Simulation summary

| Formula | Symmetry | System | Functional | Remark | Formation energy E_f [eV] |
|---|---|---|---|---|---|
| monoclinic Ir3Ru3V2 | Pm, #6 | neutral antisite vanadium on the Ru sublattice (site 1 of 3), 32-atom simulation cell, with respect to the elemental phases | PET-OMat-S (machine-learned potential) | - | -0.37 |
| Cs3KAg2Sb2 | Pm | neutral K-on-Cs antisite (site 3 of 3), 32-atom cell, from the pure elements | DFT-LDA | doubtful: it includes the strain energy of another functional's geometry | 0.30 |
| monoclinic ordered Sn0.2Ge0.8S0.8Se0.2 | Cm, #8 | neutral vacant Ge site (site 1 of 4), 30-atom simulation cell, with respect to the elemental phases | HSE06 hybrid DFT | doubtful: it includes the strain energy of another functional's geometry | -0.19 |
| hexagonal Rh6SrGe3Si | P-6m2, #187 | neutral vacant Ge site, 33-atom simulation cell, with respect to the elemental phases | r2SCAN meta-GGA | - | 3.47 |
| orthorhombic HgCuSI | Pna2_1, #33 | neutral S self-interstitial, 32-atom simulation cell, with respect to the elemental phases | r2SCAN meta-GGA | - | 1.15 |
| LaMn2BSi2 | P4/mmm | neutral La vacancy, 24-atom cell, from the pure elements | HSE06 hybrid DFT | doubtful: it includes the strain energy of another functional's geometry | 4.65 |
| monoclinic Al4In3P6As | Cm, #8 | neutral vacant P site (site 1 of 6), 42-atom simulation cell, with respect to the elemental phases | DFT-LDA | doubtful: it includes the strain energy of another functional's geometry | 3.37 |
| orthorhombic ordered Sn0.375Ge0.25Si0.375 | Pmm2, #25 | neutral antisite Si on the Sn sublattice (site 2 of 3), 32-atom simulation cell, with respect to the elemental phases | HSE06 hybrid DFT | doubtful: it includes the strain energy of another functional's geometry | -0.04 |
| La2Co2GeSi | P4mm | neutral Ge interstitial, 24-atom cell, from the pure elements | SevenNet-0 (machine-learned potential) | - | 0.61 |
| CdHg3SeTe3 | Amm2 | neutral Se interstitial, 32-atom cell, from the pure elements | PET-OMAD-S (machine-learned potential) | - | 0.91 |
| tetragonal ordered BeCd0.5Hg0.5Te2 | I-4, #82 | neutral vacant Hg site, 40-atom simulation cell, with respect to the elemental phases | DFT-LDA | doubtful: it includes the strain energy of another functional's geometry | 2.39 |
| tetragonal GaPt5P | P4/mmm, #123 | neutral antisite Ga on the Pt sublattice (11-fold site), 28-atom simulation cell, with respect to the elemental phases | HSE06 hybrid DFT | doubtful: it includes the strain energy of another functional's geometry | 1.00 |
| tetragonal In2Se5 | I4/m, #87 | neutral vacant Se site (3-fold site), In-rich environment, 28 atoms per supercell | MACE-MPA-0+D3(BJ) (machine-learned potential) | - | 0.63 |
| monoclinic Al2InSc3N6 | Cm, #8 | neutral antisite In on the Al sublattice (5-fold site), 36-atom simulation cell, with respect to the elemental phases | PET-OMat-S (machine-learned potential) | - | 3.01 |
| orthorhombic ZnInYS3 | Cmcm, #63 | neutral antisite Y on the Zn sublattice, 36-atom simulation cell, with respect to the elemental phases | HSE06 hybrid DFT | doubtful: the cell's symmetry or starting geometry may have kept it from a lower structure | -1.19 |
| orthorhombic ordered CuIn0.5Al0.5O2 | Pmma, #51 | neutral antisite Cu on the In sublattice, 32-atom simulation cell, with respect to the elemental phases | HSE06 hybrid DFT | doubtful: it includes the strain energy of another functional's geometry | 2.91 |
| cubic Mo5Nb3 | Im-3m, #229 | neutral vacant Nb site, Nb-rich environment, 32 atoms per supercell | r2SCAN+SOC | - | 4.71 |
| triclinic ordered MoS0.25Se0.75Te | P1, #1 | neutral antisite Se on the Mo sublattice (next to 2 S, 2 Se and 2 Te), 24-atom simulation cell, with respect to the elemental phases | rVV10 | doubtful: it relaxed to a cell whose proportions differ from the given one's by over 8% | 3.86 |
| trigonal Pt3SnS4Se4 | P3m1, #156 | neutral vacant Sn site, 48-atom simulation cell, with respect to the elemental phases | rVV10 | - | 4.33 |
| Mo3Cr2N5 | P-6m2 | neutral N vacancy (next to 6 Cr), 40-atom cell, from the pure elements | PET-MAD-S 1.6 (machine-learned potential) | - | 1.36 |
| ZrPdAs | P31m | neutral Pd-on-Zr antisite, 27-atom cell, from the pure elements | PET-OMat-S (machine-learned potential) | - | 1.45 |
| CrNi14Cu | P4/mmm | neutral Ni vacancy (site 1 of 5), 32-atom cell, from the pure elements | r2SCAN meta-GGA | - | 1.69 |
| orthorhombic ordered Sb2Se0.5Te2.5 | Imm2, #44 | neutral antisite Se on the Te sublattice (site 4 of 5), 30-atom simulation cell, with respect to the elemental phases | HSE06 hybrid DFT | doubtful: it includes the strain energy of another functional's geometry | -0.47 |
| orthorhombic Sn2SrTe3 | Pmc2_1, #26 | neutral Ar interstitial defect, 24-atom simulation cell, with respect to the elemental phases | SevenNet-0 (machine-learned potential) | - | 0.65 |